{"formula": "amorphous InGaZnO4 with a low mass density of 4.75 g cm⁻³", "case": "O atom (bonded to 1 In and 2 Ga; 3.10 Å from the defect) at interstitial H (charge +1; as a hydroxyl; nearest metals Ga at 2.4 Å, In at 2.7 Å, Ga at 3.3 Å, Zn at 3.5 Å and Ga at 3.7 Å)", "xc": "DFT-r2SCAN", "remark": "such values missed their lab check; a learned potential made the glass", "electric quadrupole coupling constant C_Q of the O-17 nucleus [MHz]": 3.75, "electric field gradient asymmetry parameter": 0.68}